Task: estimate the AK13 result for a neutral vanadium antisite on the In site (site 1 of 2) in VIn2ZnO6 (P1, #1) (periodic cell with 30 atoms).
Answer: total magnetic moment per cell 4.996 μB and largest local magnetic moment (spin contribution) 1.821 μB